Calculated properties

1. Cd8SeS3Te4 [P3m1]: SevenNet-0 (machine-learned potential) shear modulus (Hill average) 9.84 GPa, Young's modulus (Hill average) 27.15 GPa, elastic constant C11 49.76 GPa, elastic constant C12 32.33 GPa, elastic constant C13 28.76 GPa, elastic constant C33 60.82 GPa
2. ordered Hf$_{0.5}$Ti$_{0.5}$Si$_{2}$ [Amm2, orthorhombic]: PET-MAD-S 1.6 (machine-learned potential) shear modulus (Hill average) 97.05 GPa, Young's modulus (Hill average) 233.3 GPa
3. N7 Sc4 Y3 [C2/m, monoclinic]: PET-OMat-S (machine-learned potential) shear modulus (Hill average) 129.8 GPa, Young's modulus (Hill average) 310.8 GPa, Poisson's ratio (Hill average) 0.198
4. ordered AlAs$_{0.75}$P$_{0.25}$ [P$\bar{4}$3m, cubic]: GFN1-xTB (tight binding) shear modulus (Hill average) 30.47 GPa, Young's modulus (Hill average) 79.69 GPa, highest zone-centre vibration of the computed cell 386.6 cm⁻¹, energy of mixing from AlAs and AlP in the F-43m structure -20.06 meV/atom, Poisson's ratio (Hill average) 0.308, Vickers hardness (empirical estimate) 4.600 GPa
5. Cd$_{2}$P$_{2}$O$_{7}$ (cadmium diphosphate) [C2/m, monoclinic]: MACE-MPA-0+D3(BJ) (machine-learned potential) shear modulus (Hill average) 39.64 GPa, Young's modulus (Hill average) 105.6 GPa, highest zone-centre vibration of the computed cell 1048 cm⁻¹, Poisson's ratio (Hill average) 0.332, longitudinal speed of sound in a polycrystal 5.775 km/s, transverse speed of sound in a polycrystal 2.894 km/s
6. Al2 N1 P1 [R3m, rhombohedral]: DFT-PBEsol shear modulus (Hill average) 43.18 GPa, Young's modulus (Hill average) 114.4 GPa, elastic constant C11 156.9 GPa, elastic constant C12 70.13 GPa, elastic constant C13 74.40 GPa, elastic constant C33 250.8 GPa
7. CoB4 [Pnnm]: SevenNet-0 (machine-learned potential) shear modulus (Hill average) 74.22 GPa, Young's modulus (Hill average) 199.1 GPa
8. Ga2 In1 O6 Sc1 [R3, rhombohedral]: DFT (r2SCAN) shear modulus (Hill average) 84.88 GPa, Young's modulus (Hill average) 223.8 GPa, elastic constant C11 348.4 GPa, elastic constant C12 171.1 GPa, elastic constant C13 128.9 GPa, elastic constant C33 306.7 GPa
9. Bi3 Sb1 Se1 Te5 [Cm, monoclinic]: PET-MAD-S 1.6 (machine-learned potential) shear modulus (Hill average) 14.23 GPa, Young's modulus (Hill average) 35.93 GPa, Poisson's ratio (Hill average) 0.263, longitudinal speed of sound in a polycrystal 2.508 km/s, transverse speed of sound in a polycrystal 1.423 km/s, elastic Debye temperature 144.5 K
10. Sr$_{2}$AlTaO$_{6}$ (strontium aluminum tantalate) [P4/mcc, tetragonal]: SevenNet-l3i5 (machine-learned potential) shear modulus (Hill average) 94.28 GPa, Young's modulus (Hill average) 237.9 GPa, elastic constant C11 290.4 GPa, elastic constant C12 73.80 GPa, elastic constant C13 114.4 GPa, elastic constant C33 320.1 GPa
11. Al6 La1 Y1 [P$\bar{6}$m2, hexagonal]: SevenNet-l3i5 (machine-learned potential) shear modulus (Hill average) 17.20 GPa, Young's modulus (Hill average) 47.60 GPa, highest zone-centre vibration of the computed cell 290.1 cm⁻¹, energy of mixing from YAl3 and LaAl3 in the P63/mmc structure 16.05 meV/atom, Poisson's ratio (Hill average) 0.384, longitudinal speed of sound in a polycrystal 4.874 km/s
12. Al1 Ga2 In3 N6 [P31m, trigonal]: GFN1-xTB (tight binding) shear modulus (Hill average) 36.53 GPa, Young's modulus (Hill average) 95.92 GPa, highest zone-centre vibration of the computed cell 493.9 cm⁻¹